bare W(110), reaction SiH3(NiPr2) → SiH2(NiPr2)* + H* (SiH3(NiPr2) = (diisopropylamino)silane) at a full inhibitor layer of aniline (bound by aniline → C6H6N* + ½ H2; 2.0 per nm²), 1.48 nm² cell, gas at 10 Pa by transition-state theory on rev-vdW-DF2//r2SCAN+rVV10 (remark: not checked against measurements; assumes that the H is carried off; with estimated vibrations) -> log₁₀ of the net reaction rate per surface site (s⁻¹) at 150 °C, side reactions ignored 4.3, log₁₀ of the net reaction rate per surface site (s⁻¹) at 250 °C, side reactions ignored 4.3, log₁₀ of the net reaction rate per surface site (s⁻¹) at 350 °C, side reactions ignored 4.3
amorphous Al₂O₃ with 7.2 OH/nm², reaction PH2(tBu) → C4H10P* + H* (by P-H scission, with the H going to the surface's O; PH2(tBu) = (tert-butyl)phosphine), 1.11 nm² cell, gas at 10 Pa by transition-state theory on HSE06-D3(BJ)//r2SCAN+rVV10 (remark: r2SCAN+rVV10 missed its lab check on sticking probabilities; a lower path may exist; one patch of a glass that a learned potential made; the product can fall back, so it assumes a further step that takes 1 s; the slab has a lower form) -> log₁₀ of the net reaction rate per surface site (s⁻¹) at 150 °C, side reactions ignored -16.2, log₁₀ of the net reaction rate per surface site (s⁻¹) at 250 °C, side reactions ignored -15.7, log₁₀ of the net reaction rate per surface site (s⁻¹) at 350 °C, side reactions ignored -15.3, log₁₀ of the net reaction rate per surface site (s⁻¹) at 450 °C, side reactions ignored -15.0
bare Ru(0001), reaction [C4H10O3P]H* + Hf(NMe2)4 → [C4H10O3P]Hf(NMe2)3* + HNMe2 (Hf(NMe2)4 = tetrakis(dimethylamido)hafnium) at a full inhibitor layer of butylphosphonic acid (bound by BuPO3H2 → PC4H10O3* + ½ H2; 5.7 per nm²), less one molecule per cell,, 1.57 nm² cell, gas at 10 Pa by transition-state theory on optB88-vdW//r2SCAN+rVV10 (remark: not checked against measurements; a chelated product may be lower; a lower path may exist; a product has no bond to the surface, and might desorb; an inhibitor lifts off the surface, over an unknown barrier; from a constrained structure, not a true saddle; the reference layer relaxed to a lower form; the separated products may be too high; with estimated vibrations) -> log₁₀ of the net reaction rate per surface site (s⁻¹) at 150 °C, side reactions ignored -6.3, log₁₀ of the net reaction rate per surface site (s⁻¹) at 250 °C, side reactions ignored -6.4, log₁₀ of the net reaction rate per surface site (s⁻¹) at 350 °C, side reactions ignored -6.4
clean Cu(111), reaction MoO2Cl2 → MoO2Cl* + Cl* at a full inhibitor layer of 3-hexyne (bound by hexyne → C6H9* + ½ H2; 2.7 per nm²), less one molecule per cell,, 1.48 nm² cell, gas at 10 Pa by transition-state theory on r2SCAN+rVV10 (remark: not checked against measurements; from a constrained structure, not a true saddle; the inhibitors move aside, over an unknown barrier; the product can fall back, so it assumes a further step that takes 1 s; with estimated vibrations) -> log₁₀ of the net reaction rate per surface site (s⁻¹) at 250 °C, side reactions ignored 4.1, log₁₀ of the net reaction rate per surface site (s⁻¹) at 400 °C, side reactions ignored 2.7, log₁₀ of the net reaction rate per surface site (s⁻¹) at 550 °C, side reactions ignored 0.0
amorphous SiO2 with 4.1 OH per nm², reaction O-H* + Ru(tmm)(CO)3 → O-Ru(CO)3(tmm·H)* (Ru(tmm)(CO)3 = tricarbonyl(trimethylenemethane)ruthenium) at a full inhibitor layer of trimethoxy(propyl)silane (bound by Si(nPr)(OMe)3 + H* → SiC5H13O2* + CH4O; 2.8 per nm²), 1.45 nm² cell, gas at 10 Pa by transition-state theory on optB88-vdW//r2SCAN+rVV10 (remark: not checked against measurements; an upper limit; from a constrained structure, not a true saddle; one patch of a glass that a learned potential made; the final products' energy is unknown; the slab has a lower form; the true top may be higher; with estimated vibrations) -> log₁₀ of the net reaction rate per surface site (s⁻¹) at 150 °C, side reactions ignored -20.7, log₁₀ of the net reaction rate per surface site (s⁻¹) at 250 °C, side reactions ignored -17.1, log₁₀ of the net reaction rate per surface site (s⁻¹) at 350 °C, side reactions ignored -14.6
amorphous HfO₂ with 6.7 OH/nm², reaction O-H* + MoO2Cl2 → O-MoO2Cl* + HCl at a full inhibitor layer of (dimethylamino)trimethylsilane (bound by SiMe3(NMe2) + H* → SiC3H9* + C2H7N; 2.5 per nm²), less one molecule per cell,, 1.19 nm² cell, gas at 10 Pa by transition-state theory on HSE06-D3(BJ)//r2SCAN+rVV10 (remark: not checked against measurements; one patch of a glass that a learned potential made; with estimated vibrations) -> log₁₀ of the net reaction rate per surface site (s⁻¹) at 250 °C, side reactions ignored 4.2, log₁₀ of the net reaction rate per surface site (s⁻¹) at 400 °C, side reactions ignored 4.2, log₁₀ of the net reaction rate per surface site (s⁻¹) at 550 °C, side reactions ignored 4.0
β-Si₃N₄(0001) slab carrying 6.0 OH and 6.0 NH surface groups per nm², reaction O-H* + Mo(MeCp)(CO)2(NO) → O-Mo(CO)2(NO)* + MeCpH (Mo(MeCp)(CO)2(NO) = dicarbonyl(methylcyclopentadienyl)(nitrosyl)molybdenum), 1.50 nm² cell, gas at 10 Pa by transition-state theory on r2SCAN+rVV10 (remark: this method missed its lab check on sticking probabilities; a higher saddle may lie on the way; an unconfirmed saddle; the slab has a lower form) -> log₁₀ of the net reaction rate per surface site (s⁻¹) at 150 °C, side reactions ignored -10.2, log₁₀ of the net reaction rate per surface site (s⁻¹) at 250 °C, side reactions ignored -8.6, log₁₀ of the net reaction rate per surface site (s⁻¹) at 350 °C, side reactions ignored -7.5, log₁₀ of the net reaction rate per surface site (s⁻¹) at 450 °C, side reactions ignored -6.7
amorphous TiO₂ with 4.1 OH/nm², reaction O-H* + HfCp2Cl2 → O-Hf(C5H5)Cl2* + CpH (with further changes of bonds; HfCp2Cl2 = dichlorobis(cyclopentadienyl)hafnium), 1.46 nm² cell, gas at 10 Pa by transition-state theory on optB88-vdW//r2SCAN+rVV10 (remark: r2SCAN+rVV10 missed its lab check on sticking probabilities; one patch of a glass that a learned potential made; other bonds change too; with estimated vibrations) -> log₁₀ of the net reaction rate per surface site (s⁻¹) at 150 °C, side reactions ignored 4.0, log₁₀ of the net reaction rate per surface site (s⁻¹) at 250 °C, side reactions ignored 4.0, log₁₀ of the net reaction rate per surface site (s⁻¹) at 350 °C, side reactions ignored 3.4, log₁₀ of the net reaction rate per surface site (s⁻¹) at 450 °C, side reactions ignored 2.7
native copper oxide modeled as Cu₂O(100) with 5.6 bridging OH nm⁻², reaction [C6H6N]* + Ru(EtCp)2 → EtCp* + [C6H6N]Ru(EtCp) (Ru(EtCp)2 = bis(ethylcyclopentadienyl)ruthenium) at a full inhibitor layer of aniline (bound by aniline + OH* → C6H6N* + H2O; 4.2 per nm²), less one molecule per cell,, 1.43 nm² cell, gas at 10 Pa by transition-state theory on optB88-vdW//r2SCAN+rVV10 (remark: not checked against measurements; a surface atom is drawn up, over an unknown barrier; from a constrained structure, not a true saddle; the final products' energy is unknown; with estimated vibrations) -> log₁₀ of the net reaction rate per surface site (s⁻¹) at 150 °C, side reactions ignored -47.3, log₁₀ of the net reaction rate per surface site (s⁻¹) at 250 °C, side reactions ignored -38.7, log₁₀ of the net reaction rate per surface site (s⁻¹) at 350 °C, side reactions ignored -32.8
TiN (100), bare, reaction MoCl5 → MoCl4* + Cl* at a full inhibitor layer of hexanethiol (bound by HexSH → C6H13S* + ½ H2; 5.6 per nm²), 1.78 nm² cell, gas at 10 Pa by transition-state theory on optB88-vdW//r2SCAN+rVV10 (remark: not checked against measurements; from a constrained structure, not a true saddle; other bonds change too; the adsorbed precursor is ionized, so this holds only at about one per cell; the inhibitors move aside, over an unknown barrier; the product can fall back, so it assumes a further step that takes 1 s; the top may be a constrained point on the way into the layer; with estimated vibrations) -> log₁₀ of the net reaction rate per surface site (s⁻¹) at 250 °C, side reactions ignored -24.4, log₁₀ of the net reaction rate per surface site (s⁻¹) at 400 °C, side reactions ignored -19.2, log₁₀ of the net reaction rate per surface site (s⁻¹) at 550 °C, side reactions ignored -17.2
clean Mo(110), reaction MoOF4 → MoOF3* + F* at a full inhibitor layer of acetylacetone (enol) (bound by Hacac → C5H7O2* + ½ H2; 3.3 per nm²), less one molecule per cell,, 1.54 nm² cell, gas at 10 Pa by transition-state theory on optB88-vdW//r2SCAN+rVV10 (remark: not checked against measurements; an upper limit; its electronic state is in doubt; with estimated vibrations) -> log₁₀ of the net reaction rate per surface site (s⁻¹) at 250 °C, side reactions ignored 4.2, log₁₀ of the net reaction rate per surface site (s⁻¹) at 400 °C, side reactions ignored 4.2, log₁₀ of the net reaction rate per surface site (s⁻¹) at 550 °C, side reactions ignored 3.1